Simulation summary

Calculations on the neutral Vac<sub>O</sub> defect (site 2 of 3) in FeScLa<sub>2</sub>O<sub>6</sub> (space group P-1) (30-atom supercell, referenced to the pure elements) with r²SCAN+rVV10 (remark: not the ground state; doubtful: it includes the strain energy of another functional's geometry) yield a formation energy of 5.40 eV.
Calculations on Sn<sub>2</sub>Ta(1 0 1) (space group I4/mcm) (8.6 Å thick film) with GGA-PBEsol yield a surface energy of 1.25 J/m².